| Crystal | Space group | Case | Theory | Result |
|---|---|---|---|---|
| Hf4TiC2N3 | R3m | +0.75% uniaxial strain along [0001] | r2SCAN | electronic density of states near the Fermi level (within about 0.2 eV) 0.247 states/eV per atom; elastic strain energy 0.930 meV per atom; uniaxial stress (tension positive) 3.346 GPa |
| Ta2Nb2AsP3 | #25 | under uniaxial strain of -2.4% in the [100] direction | r2SCAN+rVV10 | theoretical bandgap energy 0.00 eV |
| GeSi5N8 | Pm | +2% uniaxial strain along [100], other dimensions held | HSE06@PBE | theoretical bandgap energy 5.29 eV |
| ScInO3 | #12 | - | r2SCAN | theoretical bandgap energy 3.31 eV |